{"formula": "bixbyite In2O3", "sg": "Ia-3", "case": "F on O's site next to Mg on In's site, charge +1, spin 1/2, on the In site with 6 O at a mean 2.18 Å, about C1 symmetry, nucleus: In with 5 O at 2.08 to 2.19 Å, 2.57 Å from the atom with the most spin", "xc": "HSE", "remark": "the isotropic part lacks core polarization", "Fermi contact hyperfine parameter a of ¹¹⁵In [MHz]": -225, "axial component of the ¹¹⁵In hyperfine tensor, (A∥ − a_iso)/2 [MHz]": 1.21}
{"formula": "InGaZnO4", "sg": "P2/m", "case": "Zn on Ga's site, Ga and Zn ordered in rows, charge +1, spin 1, about Cs symmetry, nucleus: In with 6 O at 2.16 to 2.23 Å, 4.68 Å from the atom with the most spin", "xc": "r2SCAN on HSE06 geometries", "remark": "a mean over unlike nuclei or directions; the isotropic part lacks core polarization", "Fermi contact hyperfine parameter a of ¹¹⁵In [MHz]": -36.2, "axial component of the ¹¹⁵In hyperfine tensor, (A∥ − a_iso)/2 [MHz]": 0.28}